Computed values

formula, space group, system, theory, remark, result, observed
beryllium zinc selenide (BeZnSe2), R3m, ε_biax = +0.5% in the (0001) plane, PBEsol, -, directionally averaged hole effective mass (harmonic mean) 0.325 m0; E(ε) − E(0) 0.383 meV atom⁻¹; mean in-plane stress (negative in compression) 0.716 GPa, -
calcite-type zinc carbonate, -, -, PBE+D4, -, directionally averaged hole effective mass (harmonic mean) 1.681 m0, -
ordered Sc0.5In0.5N, P4/mmm, P = 12 GPa, SCAN, doubtful, directionally averaged hole effective mass (harmonic mean) 0.498 m0, -
Zn2HgSSe2, I-4m2, -, r2SCAN, -, directionally averaged hole effective mass (harmonic mean) 0.223 m0, -
InAlN2, P3m1, -, PBE, -, directionally averaged hole effective mass (harmonic mean) 0.421 m0, -
PbFCl-type CaFCl, -, ε_biax = -3% in the (001) plane, PBEsol, doubtful, directionally averaged hole effective mass (harmonic mean) 5.131 m0, -
ordered Mg0.25Zn0.75S, I-42m, -, PBEsol, -, directionally averaged hole effective mass (harmonic mean) 0.423 m0, -
ZrSiC2, P3m1, "+2.4% uniaxial strain along [11-20], other dimensions held", PBEsol, doubtful, directionally averaged hole effective mass (harmonic mean) 0.303 m0, -
alpha-Zr2N2S, -, ε_biax = +2% in the (0001) plane, PBEsol, -, directionally averaged hole effective mass (harmonic mean) 0.430 m0; G_Hill 80.35 GPa; Young's modulus E in the Hill approximation 204.6 GPa; c11 252.8 GPa; c12 115.3 GPa, -
TiSi3C4, P-4m2, -, r2SCAN, -, directionally averaged hole effective mass (harmonic mean) 0.641 m0, -
NaN3, R-3m, +3% uniaxial strain along [11-20], PBEsol, "doubtful: the cells may differ in a second way, such as a distortion that only some of them made, so their differences needn't come from the stated change", directionally averaged hole effective mass (harmonic mean) 2.513 m0; E(ε) − E(0) 0.514 meV atom⁻¹; applied uniaxial stress (σ > 0 for tension) 0.532 GPa, -
GaAs (gallium arsenide), -, P = 4 GPa, PBE, -, directionally averaged hole effective mass (harmonic mean) 0.081 m0, GaAs (F-43m) at ambient pressure: hole mass 0.51 m_e (density-of-states)